| Crystal | System | Theory | Remark | Result |
|---|---|---|---|---|
| amorphous Al2O3 surface bearing 7.2 OH groups per nm² | reaction C3H9OSi* + H* → C3H10OSi at a full inhibitor layer of hexamethyldisilazane (bound by SiMe3(NHSiMe3) + H* → SiC3H9* + SiC3H11N; 2.7 per nm²), 1.11 nm² cell | transition-state theory on rev-vdW-DF2//r²SCAN+rVV10 | r2SCAN+rVV10 missed its lab check on layers' densities and losses; one patch of a glass that a learned potential made; the slab has a lower form | Arrhenius activation energy of the forward reaction (250 °C) 0.28 eV; log10 of the rate constant of the forward reaction in s⁻¹ (250 °C) 10.4; log10 of the reverse rate constant in s⁻¹ (250 °C) 12.4; Arrhenius activation energy of desorption of the gaseous product (250 °C) 0.83 eV; log10 of the rate constant of desorption of the gaseous product in s⁻¹ (250 °C) 10.7 |
| amorphous HfO2 surface bearing 6.7 OH groups per nm² | reaction C3H9OSi* + H* → C3H10OSi at a full inhibitor layer of chlorotrimethylsilane (bound by SiMe3Cl + H* → SiC3H9* + HCl; 2.5 per nm²), 1.19 nm² cell | transition-state theory on rev-vdW-DF2//r²SCAN+rVV10 | r2SCAN+rVV10 missed its lab check on layers' densities and losses; one patch of a glass that a learned potential made | Arrhenius activation energy of the forward reaction (250 °C) 0.64 eV; log10 of the rate constant of the forward reaction in s⁻¹ (250 °C) 6.3; Arrhenius activation energy of desorption of the gaseous product (250 °C) 1.22 eV; log10 of the rate constant of desorption of the gaseous product in s⁻¹ (250 °C) 6.7 |